Computed values

tetragonal GaVO4 (gallium vanadate) [I-4] | r²SCAN with spin–orbit coupling | valence-band spin-splitting energy: 0.00 meV | conduction-band spin splitting Δc: 0.00 meV
tetragonal Ag2BaS2 [I4/mmm] | r²SCAN | Vzz at the Ag nucleus: -1.05 ×10²¹ V/m² | η of the EFG at Ag: 0.00 | Vzz at the Ba nucleus: 0.72 ×10²¹ V/m² | η of the EFG at Ba: 0.00 | Ba NQCC (absolute value): 4.12 MHz | frequency of the uppermost Ba NQR line: 2.06 MHz